First-principles data

freestanding (010)-oriented antipolar Pbca Hf0.5Zr0.5O2 thin film with a thickness of 6 cation layers, indexed with a = 10.0 Å, b = 5.2 Å, c = 5.1 Å, alternating Hf/Zr planes, +3% in-plane biaxial strain, unpassivated / r2SCAN+rVV10 (remark: the same calculation in HSE06 missed its lab check; it may have no barrier to the lower form; only metastable; the k-mesh can miss a band edge) / ionisation energy (from the bulk band edge, face with the higher vacuum level) 8.65 eV / ionisation energy (from the bulk band edge, face with the lower vacuum level) 8.24 eV